* AlBiV2O8 (P-1): DFT-PBEsol E_form -2.30 eV/atom
* CaCuO2 (P4/mmm), La dopant on a Ca site (LaCa), 1 out of 8: DFT-PBEsol D(E) averaged from about 0.4 eV below to about 0.4 eV above EF 0.163 states/eV per atom
* Y6RuSb2 (P-62m), (10-10) surface, 7.0 Å film: DFT-HSE06 D(E) averaged from about 0.2 eV below to about 0.2 eV above EF 0.856 states/eV per atom
* ZnAs2 (I4122), neutral As on the Zn site (AsZn), 24-atom simulation cell, Zn-rich chemical potentials: DFT (LDA) (remark: doubtful) defect formation energy 1.66 eV